Sc7As2Te2 in Imm2 | DFT-r2SCAN | ε2 at 3 eV excluding the intraband (Drude) term: 7.9 | ε2 at 5 eV excluding the intraband (Drude) term: 8.5
NdNiB5O10 in P21/c | r²SCAN+U shifted to the HSE06 gap (remark: 4f levels left out) | photon energy at which the direct absorption coefficient reaches 1 μm⁻¹: 5.34 eV | calculated offset of the absorption onset above the band gap: 0.15 eV | photon energy at which the direct absorption coefficient reaches 10 μm⁻¹: 8.32 eV | direct optical absorption coefficient α at λ = 589 nm: 0.00 per μm | limiting efficiency of a 0.5-micrometre-thick solar cell based on the direct absorption spectrum: 0.0 %